Calculated properties

According to DFT-r2SCAN, nickel on the ruthenium site in TaRuPd2 in P4/mmm, No. 123 (1 in 8) has a density of states within about 0.4 eV of the Fermi level of 0.560 states/eV per atom. According to r2SCAN+rVV10, TaTi2SiC4 in P3m1 has a density of states within about 0.4 eV of the Fermi level of 0.227 states/eV per atom. According to MACE-MPA-0 (machine-learned potential), ordered YAgSe0.75S0.25Te in Pm, No. 6 has a transverse speed of sound in a polycrystal of 1.546 km/s and an elastic Debye temperature of 172.2 K. At the DFT-r2SCAN level, zinc on the platinum site (site 1 of 2) in La3IrPt2 in C2/m, No. 12 (1 in 12) shows a lattice constant a of 13.88 Å, a lattice constant b of 4.609 Å, a lattice constant c of 9.851 Å, a mean distance from the doped site to its 8 nearest neighbours of 3.027 Å and a change in volume per atom of 0.550 %.